Simulation summary

Within r²SCAN, interstitial N paired with Ti substituting for Co in Co (space group Fm-3m) (108-site supercell, 3.92 Å apart, sharing 1 host neighbour, N beside 6 Co) is found to have a d_min(N-Co) of 1.85 Å.
Within harmonic transition-state theory on optB88-vdW//rev-vdW-DF2, the loss of one H atom from adsorbed CH3OH to the Mo(321) surface, leaving CH2OH* and H*, at a C6H6 precoverage of 1.2 per nm² (1.67 nm² cell) (remark: the same calculation in rev-vdW-DF2 missed its lab check on clean surfaces' barriers; any barrier to entering the layer is left out) is found to have a log10 of the reactive uptake coefficient at 300 °C, excluding site blocking by the layer of -0.8.
Within r2SCAN+rVV10, B3-type GaN with cation-site occupancies of 4.17% Be and 4.17% Ti (stress-free, one quasi-random Ga44Be2Ti2N48 cell) is found to have a volume per cation of 22.40 Å³.
Within r²SCAN, the 13 O atoms (those within 4 Å of the defect) at an O vacancy holding one H (charge -1; as H on metal; the missing O was bonded to 3 Ga; nearest metals Ga at 1.5 Å, Ga at 2.1 Å, Ga at 2.4 Å, Ga at 3.7 Å and Ga at 3.8 Å) in amorphous In-Ga-Zn-O (In:Ga:Zn = 1:4:1) (remark: not checked against measurements; a learned potential made the glass; metals trap two of the electrons, and in HSE06 such forms are almost never as stable as charge +1; without the cell's charged background, about 0.2 eV higher per unit of positive charge) is found to have an average initial-state O 1s core-level binding energy shift relative to the same atoms in the defect-free structure of 0.00 eV.
Within r2SCAN+rVV10, an F atom (bonded to 2 Mg of the surface) of reacted XeF2 (split into Xe (with no bond to the surface) and 2 × F (on Mg)) on bare MgO(100) (coverage 0.71 per nm²) (remark: other products may be lower) is found to have a shortest F–Mg bond length to the surface of 1.96 Å, a max. F-Mg bond length (adsorbate-substrate) of 2.05 Å and a height relative to the topmost heavy atom of the surface before adsorption of 2.0 Å.
Within rev-vdW-DF2, an ordered monolayer of the phosphonic acid C8H19O3P (R-PO(OH)2 → RPO3H* + ½ H2, R = octyl) on clean RuAl(110) (3.99 molecules per nm², 1 per cell) (remark: r2SCAN+rVV10's magnetism here may be an artefact) is found to have a tail gauche bond count of 0 per cell, a mean count of surface attachment bonds of 2 per molecule, a d(O_mol–Al_surf) of 1.89 Å and a d(O_mol–Ru_surf) of 2.22 Å.
Brittle cleavage parallel to the (11-20) crystallographic plane of ZrB2 (space group P6/mmm) (AlB2-type structure, with a stepped cut in a cell of 5.49 × 7.10 Å) was studied in r2SCAN+rVV10 on r2SCAN geometries (remark: not checked against measurements), where its relaxed cleavage energy (sum over both faces, most stable structure found in r2SCAN) equals 7.21 J m⁻².
the third intermediate in the aqueous oxidation of the Si-B bond of SiH2(OH)-BH3⁻ (a cluster model of boron-doped silicon) by H2SO5 (3 further explicit waters, etchant at 1 mol/L, its parts already together, multistep oxidation; at this point: adduct) was studied in ωB97M-V/SMD//B3LYP-D4, where its WBI of the Si–B bond to the leaving group equals 0.36, its partial charge on the central Si from IAO population analysis equals 1.23 e and its partial charge on the leaving boron from intrinsic atomic orbital analysis equals -0.33 e.